Simulation summary

α-Al<sub>2</sub>O<sub>3</sub>, carbon–calcium defect pair (C<sub>Al</sub>–Ca<sub>Al</sub>), charge -1, spin 1/2, about C1 symmetry, nucleus: O with 1 C at 1.34 Å, 2 Al at 1.89 to 2.10 Å and 1 Ca at 2.11 Å, 1.34 Å from the atom with the most spin | r2SCAN on HSE06 geometries (remark: in a test radical the isotropic part was over 25% off the all-electron value) | a<sub>iso</sub>(¹⁷O): -46.8 MHz | ¹⁷O dipolar hyperfine coupling T (A∥ = a<sub>iso</sub> + 2T): -13.7 MHz